When the Sn–N complex (Sn_Ga–N_As) in zinc-blende gallium arsenide in F-43m (charge -1, atom: Ga with 1 N at 1.93 Å and 3 As at 2.45 to 2.55 Å, 1.9 Å from the defect) is calculated with r²SCAN, the ground-state Bader charge of Ga is 0.92 e and the change in Ga Bader charge relative to the perfect crystal is 0.25 e. We ran r²SCAN on the S–Mg complex (S_N–Mg_Ga) in α-gallium nitride (charge 0, atom: Ga with 3 N at 1.91 to 1.92 Å and 1 S at 2.23 Å, 2.2 Å from the defect) and found that its ground-state Bader charge of Ga is 1.55 e and its change in Ga Bader charge relative to the perfect crystal is -0.06 e. We ran r²SCAN on r²SCAN+rVV10 geometries on a surface Ga atom (bonded to 3 O, and to C of the adsorbate; 0.1 Å above the adsorbate-free surface's top heavy atom; one of 2 alike) beside reacted AlMe3 (split into C2H6Al (on Ga and O) and CH3 (on Ga)) on bare (010) face of beta-Ga2O3 (coverage 0.73 per nm²) (remark: the surface is metastable, as it has a lower form; other products may be lower) and found that its ground-state Bader charge of Ga is 1.68 e, its Bader charge of Ga with the core hole (hole charge included) is 2.04 e and its highest minus lowest initial-state Ga 2p3/2 core-level shift (CLS) among like atoms is 0.08 eV.